Mo3Al (space group Pm-3n), fluorine in an interstitial position, additional low-energy F_i geometry, neighbours Al ×1 and Mo ×3, nearest pristine-lattice Al site at 1.47 Å; r2SCAN; lowest of the three local vibrational mode energies of F (host atoms fixed): 49 meV; F vibrational energy ħω (middle of three modes, frozen host lattice): 49 meV; vibrational quantum hν of F in a rigid host (stiffest of three modes): 55 meV
Ir (space group Fm-3m), interstitial F, most stable site, F next to 4 Ir; r2SCAN; lowest of the three local vibrational mode energies of F (host atoms fixed): 61 meV; F vibrational energy ħω (middle of three modes, frozen host lattice): 61 meV; vibrational quantum hν of F in a rigid host (stiffest of three modes): 61 meV
copper dialuminide (space group I4/mcm), migration of the fluorine interstitial, rate-limiting transition state for 3D diffusion, F adjacent to 2 Al; r2SCAN; energy ħω of the lower of the two F modes transverse to the diffusion path (frozen lattice): 22 meV; higher vibrational energy ħω of F perpendicular to the migration path (host atoms fixed): 47 meV